Calculated properties

When Ag3Cu3Ta2Te8 (R3m, rhombohedral) is calculated with DFT (r2SCAN), the mean atomic volume is 30 A^3/atom.

We ran DFT (r2SCAN) on TiSnO4 (Cmmm, orthorhombic) and found that its mean atomic volume is 11 A^3/atom.